Simulation summary

[r2SCAN+rVV10] WCl5 on a (2×1)-O overlayer at threefold hollows on Mo(110), θ_O = 1/2 ML, not dissociated, surface concentration 0.89E14 cm-2 (remark: partly dissociated, with a bond stretched by over 18%; at best metastable, as a reacted form is lower in r2SCAN+rVV10): shortest Cl(adsorbate)-Mo(surface) bond length = 2.51 Å, shortest W(adsorbate)-O(surface) bond length = 2.00 Å, largest change in tungsten-chlorine bond length on adsorption = 0.416 Å
[r2SCAN+rVV10] atomic Cl adsorbed on a free monolayer of MoS2, with one top S in 16 missing, adsorbate surface density 0.72 × 10¹⁸ m⁻²: shortest Cl(adsorbate)-Mo(surface) bond length = 2.49 Å
[RPBE] adsorbed atomic chlorine on the pristine β-Mo2N(001) surface, adsorbate surface density 0.69 × 10¹⁸ m⁻² (remark: the surface is metastable, as it has a lower form; a bond of the surface opens): shortest Cl(adsorbate)-Mo(surface) bond length = 2.59 Å
[rev-vdW-DF2] SiCl3N(CH3)2(ads) on Mo3Si(110) with Si termination (remark: an adsorbed state has a lower form, perhaps behind a barrier): shortest adsorbate-to-substrate Cl–Mo bond distance = 2.94 Å, C–N bond length in the adsorbate = 1.47 Å, N–Si bond length in the adsorbate = 1.72 Å, longest silicon-chlorine bond length in the adsorbate = 2.07 Å